compound; symmetry; theory; net moment [μB/atom]
orthorhombic PtCeSi₂; Cmcm; PBE; 0.00